| Compound | Symmetry | Case | Theory | Result |
|---|---|---|---|---|
| ordered Sc0.5In0.25Ga0.25N | P21/m | - | DFT-PBEsol | a 5.450 Å; unit-cell parameter b 3.153 Å; lattice constant c 10.46 Å |
| Sc2H3F3 | R32 | - | DFT-PBE | a 5.621 Å; lattice constant c 13.80 Å |
| ordered W0.5Mo0.5Co3 | P-6m2 | nickel-on-cobalt substitution (NiCo) (site 1 of 2), 16.7% Ni | DFT-PBE | a 5.115 Å; lattice constant c 4.093 Å; average bond length at the dopant site (12 nearest neighbors) 2.538 Å; atomic volume change ΔΩ/Ω0 0.386 % |
| HfSe2 | P-3m1 | bromine-on-selenium substitution (BrSe), under -0.75% of biaxial strain in the (0001) plane, 25% Br | PBE+D3(BJ) | a 3.687 Å; lattice constant c 6.180 Å; average bond length at the dopant site (3 nearest neighbors) 2.762 Å; atomic volume change ΔΩ/Ω0 1.374 % |
| Al6P5As | Pmm2 | - | DFT-PBE | a 3.920 Å; unit-cell parameter b 11.77 Å; lattice constant c 5.536 Å; calculated density 2.547 g/cm3; average nearest-neighbor distance 2.391 Å; mean interatomic distance between arsenic and its 4 nearest neighbouring atoms 2.456 Å |
| SrPb3 | Pm-3m | - | DFT-r2SCAN | a 5.006 Å; calculated density 9.389 g/cm3; average nearest-neighbor distance 3.540 Å; mean interatomic distance between strontium and its 12 nearest neighbouring atoms 3.540 Å |
| ordered InP0.5Sb0.5 | P-4m2 | - | DFT-PBE | a 4.450 Å; lattice constant c 6.308 Å |
| MoAl5 | R-3c | W substituting for Mo, 25% W | DFT-PBE | a 4.947 Å; lattice constant c 26.32 Å; average bond length at the dopant site (12 nearest neighbors) 2.794 Å; atomic volume change ΔΩ/Ω0 -0.043 % |